PBE run on Si(CH2)–O–Si dimer capped with F (left) and OCH3 (right) at a strain of +2% finished: destabilisation due to strain and steric congestion = 0.72 eV per dimer, ionisation energy I = 4.45 eV